Computed values

HISS gives a (010) thin film of titanium orthosilicate (about 9 Å thick (on the ordered crystal's own axes)) a theoretical band-gap energy of 4.8 eV.

HISS gives the (110) surface of GdPtSi [I4$_{1}$md] (4.3 Å film) (remark: doubtful: it includes the strain energy of another functional's geometry) a γ$_{surf}$ of 1.9 J/m^2.

r²SCAN predicts that Bi substituting for Se (BiSe) (site 2 of 3) in Cd$_{2}$SeTe [Pmm2] (1 in 6) has a theoretical largest E$_{g}$ near the Fermi energy of 0.579 eV and a theoretical ε(lowest unoccupied) − ε(highest occupied) of 0.000 eV.

HSE predicts that the (10-11) surface of Na2ThP2 [P-3m1] (10.1 Å film) has an ionization potential of 3.8 eV.

HISS predicts that the (001) surface of MnCo$_{4}$Ge$_{6}$ [I$\bar{4}$2m] (8.5 Å film) has a theoretical band-gap energy of 0.0 eV.

GGA-PBEsol gives Se substituting for As in In5GaAsSb5 [P3m1] (1 in 4) a ΔE$_{sub}$ of -0.3 eV.

r²SCAN predicts that C substituting for As (site 1 of 2) in CaAsSe3 [P1] (1 in 6) has a total magnetic moment per cell of 0.999 Bohr magnetons and a maximum spin magnetic moment on a single atom of 0.250 Bohr magnetons.

GGA-PBEsol predicts that Hg substituting for Ga (HgGa) (4-fold site) in ScIr$_{2}$Ga$_{7}$ [Fmmm] (1 in 21) has an electronic density of states near the Fermi level (within about 0.4 eV) of 0.432 states/eV per atom.

HSE predicts that La on a lattice site (LaW) in bcc tungsten (1 in 32) has an electronic density of states near the Fermi level (within about 0.4 eV) of 0.348 states/eV per atom.

HSE predicts that Ir8In [I4/mmm] has an electronic density of states near the Fermi level (within about 0.4 eV) of 0.742 states/eV per atom.

HISS gives the (010) surface of Mg$_{2}$ZnSi [Amm2] (5.8 Å film) a workfunction of 4.2 eV.

rMS-RPBEl predicts that a sheet of CrSeBr [P3m1] (1 layer) (remark: doubtful: it includes the strain energy of another functional's geometry) has a formation energy of -0.7 eV per atom.

MS-PBEl gives Lu$_{3}$Ni$_{2}$PdPb$_{3}$ [P$\bar{6}$2m] an electronic density of states near the Fermi level (within about 0.4 eV) of 0.444 states/eV per atom.

r²SCAN predicts that a (010)-oriented surface of monoclinic Au1 Ba2 N2 [C2/c] (t_film = 4.3 Å) has an electron affinity of 1.6 eV.

GGA-PBEsol gives the (10$\bar{1}$0) surface of hexagonal YH$_{3}$O$_{3}$ (10.8 Å film) an electron affinity of 1.8 eV.

HSE gives the (110) surface of Ca5Au4In [P4/mmm] (10.1 Å film) a workfunction of 2.9 eV.